Computed values

According to harmonic transition-state theory on optB88-vdW//rev-vdW-DF2, the reaction Si(CH3)2(N(C(CH3)(NCH3))(CH3))* → Me-amd* + Si(CH3)2* on Cu(111) (Me-amd: N,N'-dimethylacetamidinate) (remark: the same calculation in rev-vdW-DF2 missed its lab check on barriers) has a log10(kf/s⁻¹) at 200 °C of 6.4, a log10(kf/s⁻¹) at 300 °C of 7.5, a log10(kf/s⁻¹) at 400 °C of 8.4 and a lg(k_rev/s⁻¹) at 300 °C, site-normalised, unit coverages of 10.8.
At the harmonic transition-state theory on RPBE//rev-vdW-DF2 level, the decomposition of SiF4* into SiF3* and F* over the Mo/Si-terminated (110) facet of MoSi2 in its tetragonal phase (remark: DFT didn't follow the whole path; the reactant is unbound in this method, so this means little) shows a log10(kf/s⁻¹) at 200 °C of 3.8, a log10(kf/s⁻¹) at 300 °C of 5.2 and a log10(kf/s⁻¹) at 400 °C of 6.2.
According to harmonic transition-state theory on RPBE//rev-vdW-DF2, the reaction HCl* → Cl* + H* on Si-terminated CoSi2(111) precovered with 8.1 Cl per nm² (slab cell with a surface area of 1.12 nm²) (remark: the surface itself rearranges; the barrier may be too high, as the path starts above the reactants' lowest state) has a log10(kf/s⁻¹) at 200 °C of -16.0, a log10(kf/s⁻¹) at 300 °C of -11.3, a log10(kf/s⁻¹) at 400 °C of -8.1 and a lg(k_rev/s⁻¹) at 300 °C, site-normalised, unit coverages of 2.9.
At the harmonic transition-state theory on r2SCAN+rVV10//rev-vdW-DF2 level, the ligand dissociation Al(CH3CH(CH2)CH3)2F(ad) → Al(CH3CH(CH2)CH3)F(ad) + CH3CH(CH2)CH3(ad) on Al3Ti(110) (Al-terminated) (remark: the same calculation in rev-vdW-DF2 missed its lab check on barriers) shows a log10(kf/s⁻¹) at 200 °C of 9.4, a log10(kf/s⁻¹) at 300 °C of 9.9, a log10(kf/s⁻¹) at 400 °C of 10.2, a lg(k_rev/s⁻¹) at 300 °C, site-normalised, unit coverages of 9.1 and a log10 of the fraction of gas-phase collisions with the surface that lead to reaction at 300 °C of 0.0.
At the harmonic transition-state theory on optB88-vdW//rev-vdW-DF2 level, the reaction CHNH2* → CHNH* + H* on Si-terminated ZrSi2(021) (axes c < a < b) (remark: the same calculation in rev-vdW-DF2 missed its lab check on barriers) shows a log10(kf/s⁻¹) at 200 °C of 6.0, a log10(kf/s⁻¹) at 300 °C of 7.2, a log10(kf/s⁻¹) at 400 °C of 8.1 and a lg(k_rev/s⁻¹) at 300 °C, site-normalised, unit coverages of 3.0.
At the harmonic transition-state theory on RPBE//rev-vdW-DF2 level, the fragmentation of cyclo[C(CH2CH3)(SiH)CHCHCHCH] into ethylcyclopentadienyl and SiH (all species adsorbed) on the Ru/Si-terminated (110) plane of RuSi in its CsCl-type phase shows a log10(kf/s⁻¹) at 200 °C of 7.3, a log10(kf/s⁻¹) at 300 °C of 8.4, a log10(kf/s⁻¹) at 400 °C of 9.2 and a lg(k_rev/s⁻¹) at 300 °C, site-normalised, unit coverages of 10.9.
According to harmonic transition-state theory on r2SCAN+rVV10//rev-vdW-DF2, dissociation of adsorbed cyclo[CH2CH2CH2CH2CH] into cyclo[CH2CH2CH2CHCH]* and H* on Al/Rh-terminated RhAl(110) (remark: the same calculation in rev-vdW-DF2 missed its lab check on barriers) has a log10(kf/s⁻¹) at 200 °C of 10.4, a log10(kf/s⁻¹) at 300 °C of 10.9, a log10(kf/s⁻¹) at 400 °C of 11.2 and a lg(k_rev/s⁻¹) at 300 °C, site-normalised, unit coverages of 3.0.
At the harmonic transition-state theory on rev-vdW-DF2 level, the elementary step SiCH3(ads) + H(ads) → CH4(ads) + Si(ads) on Ru(0001) (remark: this method missed its lab check on barriers; only an estimate, as no saddle converged) shows a log10 of the forward rate constant in s⁻¹ at 200 °C, per site at unit coverages of -10.0, a log10 of the forward rate constant in s⁻¹ at 300 °C, per site at unit coverages of -5.9, a log10 of the forward rate constant in s⁻¹ at 400 °C, per site at unit coverages of -3.0 and a lg(k_rev/s⁻¹) at 300 °C, site-normalised, unit coverages of -0.3.
According to harmonic transition-state theory on rev-vdW-DF2, TiNBr3* → TiNBr2* + Br* on N/Ti-terminated TiN(100) (remark: this method missed its lab check on barriers) has a log10(kf/s⁻¹) at 200 °C of 7.6, a log10(kf/s⁻¹) at 300 °C of 8.5, a log10(kf/s⁻¹) at 400 °C of 9.1 and a lg(k_rev/s⁻¹) at 300 °C, site-normalised, unit coverages of 9.5.
At the harmonic transition-state theory on optB88-vdW//rev-vdW-DF2 level, breakdown of IrH(PF3)3 already adsorbed on Al/Ir-terminated IrAl(110) into IrH(PF3)2* and PF3* (remark: the same calculation in rev-vdW-DF2 missed its lab check on barriers; the barrier may be too low, as DFT didn't follow the whole path) shows a log10(kf/s⁻¹) at 200 °C of 5.9, a log10(kf/s⁻¹) at 300 °C of 7.3, a log10(kf/s⁻¹) at 400 °C of 8.2 and a lg(k_rev/s⁻¹) at 300 °C, site-normalised, unit coverages of 0.3.
According to harmonic transition-state theory on r2SCAN+rVV10//rev-vdW-DF2, the reaction WCp2* + H* → W(Cp)* + CpH* on W(110) (remark: the same calculation in rev-vdW-DF2 missed its lab check on barriers; the saddle is only one stage's, and another may be higher; DFT didn't follow the whole path) has a log10 of the forward rate constant in s⁻¹ at 200 °C, per site at unit coverages of -12.2, a log10 of the forward rate constant in s⁻¹ at 300 °C, per site at unit coverages of -7.9, a log10 of the forward rate constant in s⁻¹ at 400 °C, per site at unit coverages of -4.8 and a lg(k_rev/s⁻¹) at 300 °C, site-normalised, unit coverages of 0.0.
According to harmonic transition-state theory on RPBE//rev-vdW-DF2, the reaction CHC* → CH* + C* on N-terminated ε-TaN(10-11) has a log10(kf/s⁻¹) at 200 °C of -11.3, a log10(kf/s⁻¹) at 300 °C of -7.0, a log10(kf/s⁻¹) at 400 °C of -3.9 and a lg(k_rev/s⁻¹) at 300 °C, site-normalised, unit coverages of -7.8.
According to harmonic transition-state theory on optB88-vdW//rev-vdW-DF2, cyclo[C(CHCH2)CHCHCHCH]_ad + O_ad → cyclo[C(CHCH)CHCHCHCH]_ad + OH_ad on the (111) surface of Rh (remark: the same calculation in rev-vdW-DF2 missed its lab check on barriers) has a log10 of the forward rate constant in s⁻¹ at 200 °C, per site at unit coverages of -2.0, a log10 of the forward rate constant in s⁻¹ at 300 °C, per site at unit coverages of 0.7, a log10 of the forward rate constant in s⁻¹ at 400 °C, per site at unit coverages of 2.5 and a lg(k_rev/s⁻¹) at 300 °C, site-normalised, unit coverages of 3.1.
At the harmonic transition-state theory on r2SCAN+rVV10//rev-vdW-DF2 level, MoH* + * → Mo* + H* on Mo(110), with * a surface site (remark: the same calculation in rev-vdW-DF2 missed its lab check on barriers) shows a log10(kf/s⁻¹) at 200 °C of 11.5, a log10(kf/s⁻¹) at 300 °C of 11.8, a log10(kf/s⁻¹) at 400 °C of 12.0 and a lg(k_rev/s⁻¹) at 300 °C, site-normalised, unit coverages of 10.3.
According to harmonic transition-state theory on optB88-vdW//rev-vdW-DF2, BO* → B* + O* on Ni/Si-terminated NiSi(111) (remark: the same calculation in rev-vdW-DF2 missed its lab check on barriers; the barrier may be too low, as DFT didn't follow the whole path) has a log10(kf/s⁻¹) at 200 °C of -1.0, a log10(kf/s⁻¹) at 300 °C of 1.5, a log10(kf/s⁻¹) at 400 °C of 3.2 and a lg(k_rev/s⁻¹) at 300 °C, site-normalised, unit coverages of 1.4.
At the harmonic transition-state theory on RPBE//rev-vdW-DF2 level, CH3CH(CH2)NCHCNCCH2* decomposition to CH3CH(CH2)NCHCNC* + CH2* on an Ni-terminated δ-Ni2Si(100) slab with axes labelled so that b < a < c shows a log10(kf/s⁻¹) at 200 °C of -3.8, a log10(kf/s⁻¹) at 300 °C of -0.8, a log10(kf/s⁻¹) at 400 °C of 1.3 and a lg(k_rev/s⁻¹) at 300 °C, site-normalised, unit coverages of 2.0.
According to harmonic transition-state theory on RPBE//rev-vdW-DF2, the elementary step AlH(CH3)2* + ScI3* → AlH(CH3)2I* + ScI2* on Al/Sc-terminated Al3Sc(111) (remark: the saddle is only one stage's, and another may be higher; DFT didn't follow the whole path) has a log10 of the forward rate constant in s⁻¹ at 200 °C, per site at unit coverages of 2.1, a log10 of the forward rate constant in s⁻¹ at 300 °C, per site at unit coverages of 3.8, a log10 of the forward rate constant in s⁻¹ at 400 °C, per site at unit coverages of 5.0 and a lg(k_rev/s⁻¹) at 300 °C, site-normalised, unit coverages of 11.1.
At the harmonic transition-state theory on RPBE//rev-vdW-DF2 level, dissociation of adsorbed SiClI2 into SiClI* and I* on Si-terminated NbSi2(10-12) shows a log10(kf/s⁻¹) at 200 °C of 11.5, a log10(kf/s⁻¹) at 300 °C of 11.7, a log10(kf/s⁻¹) at 400 °C of 11.8 and a lg(k_rev/s⁻¹) at 300 °C, site-normalised, unit coverages of 7.6.
At the harmonic transition-state theory on RPBE//rev-vdW-DF2 level, CH3N(CH)CH3* dissociation to CH3N(CH)CH2* + H* at the (111) surface of iridium shows a log10(kf/s⁻¹) at 200 °C of 3.8, a log10(kf/s⁻¹) at 300 °C of 5.4, a log10(kf/s⁻¹) at 400 °C of 6.5 and a lg(k_rev/s⁻¹) at 300 °C, site-normalised, unit coverages of 4.4.
At the harmonic transition-state theory on rev-vdW-DF2 level, the reaction CH3N(CH)CH2CH2N(CH3)CH3* → CH3N(C)CH2CH2N(CH3)CH3* + H* on Al/Ni-terminated NiAl(110) (remark: this method missed its lab check on barriers) shows a log10(kf/s⁻¹) at 200 °C of 6.9, a log10(kf/s⁻¹) at 300 °C of 8.2, a log10(kf/s⁻¹) at 400 °C of 9.1 and a lg(k_rev/s⁻¹) at 300 °C, site-normalised, unit coverages of 5.6.
At the harmonic transition-state theory on RPBE//rev-vdW-DF2 level, breakdown of Al(CH3)Cl already adsorbed on Al/Co-terminated CoAl(110) into AlCl* and CH3* shows a log10(kf/s⁻¹) at 200 °C of 7.6, a log10(kf/s⁻¹) at 300 °C of 8.3, a log10(kf/s⁻¹) at 400 °C of 8.7 and a lg(k_rev/s⁻¹) at 300 °C, site-normalised, unit coverages of 7.7.
According to harmonic transition-state theory on rev-vdW-DF2, dissociation of adsorbed CH2OH into CHOH* and H* on Al-terminated RuAl(100) (remark: this method missed its lab check on barriers) has a log10(kf/s⁻¹) at 200 °C of -5.7, a log10(kf/s⁻¹) at 300 °C of -2.4, a log10(kf/s⁻¹) at 400 °C of -0.1 and a lg(k_rev/s⁻¹) at 300 °C, site-normalised, unit coverages of 6.2.
At the harmonic transition-state theory on rev-vdW-DF2 level, the reaction MoNF4* → MoF4* + N* on Mo/N-terminated β-Mo2N(001) (remark: this method missed its lab check on barriers) shows a log10(kf/s⁻¹) at 200 °C of -2.2, a log10(kf/s⁻¹) at 300 °C of 0.6, a log10(kf/s⁻¹) at 400 °C of 2.5 and a lg(k_rev/s⁻¹) at 300 °C, site-normalised, unit coverages of -2.7.
According to harmonic transition-state theory on rev-vdW-DF2, the reaction cyclo[CH(SiH2)CHCHCHCH]* → (Cp)* + SiH2* on Si-terminated Mo3Si(110) (remark: this method missed its lab check on barriers) has a log10(kf/s⁻¹) at 200 °C of 10.7, a log10(kf/s⁻¹) at 300 °C of 11.2, a log10(kf/s⁻¹) at 400 °C of 11.6 and a lg(k_rev/s⁻¹) at 300 °C, site-normalised, unit coverages of 9.9.
At the harmonic transition-state theory on rev-vdW-DF2 level, the reaction CCCC* → 2 C2* on Al-terminated θ-CuAl2(001) (remark: this method missed its lab check on barriers; the surface itself rearranges) shows a log10(kf/s⁻¹) at 200 °C of 1.2, a log10(kf/s⁻¹) at 300 °C of 3.3, a log10(kf/s⁻¹) at 400 °C of 4.8 and a lg(k_rev/s⁻¹) at 300 °C, site-normalised, unit coverages of 3.4.
At the harmonic transition-state theory on optB88-vdW//rev-vdW-DF2 level, Ti(CH3)2Cl2* + H* → Ti(CH3)Cl2* + CH4* over the Al-terminated γ-TiAl (110) surface (remark: the same calculation in rev-vdW-DF2 missed its lab check on barriers) shows a log10 of the forward rate constant in s⁻¹ at 200 °C, per site at unit coverages of -2.7, a log10 of the forward rate constant in s⁻¹ at 300 °C, per site at unit coverages of 0.1, a log10 of the forward rate constant in s⁻¹ at 400 °C, per site at unit coverages of 2.1 and a lg(k_rev/s⁻¹) at 300 °C, site-normalised, unit coverages of -0.6.
At the harmonic transition-state theory on rev-vdW-DF2 level, H2O* + O* → 2 OH* on the Al-terminated Al3Ta(110) surface (remark: this method missed its lab check on barriers) shows a log10 of the forward rate constant in s⁻¹ at 200 °C, per site at unit coverages of 11.1, a log10 of the forward rate constant in s⁻¹ at 300 °C, per site at unit coverages of 11.2, a log10 of the forward rate constant in s⁻¹ at 400 °C, per site at unit coverages of 11.3 and a lg(k_rev/s⁻¹) at 300 °C, site-normalised, unit coverages of 4.9.